Computed values

Q: What does HSE06 hybrid DFT give for the (100) surface of Ti3InN in C2/m (8.9 Å film) (remark: doubtful: it includes the strain energy of another functional's geometry)?
A: The γ_surf is 1.73 J/m2.

Task: estimate the r2SCAN meta-GGA result for the (100) surface of Hf8Sn in I4/mmm (9.5 Å film).
Answer: D(E) averaged from about 0.2 eV below to about 0.2 eV above E_F 1.054 states/eV per atom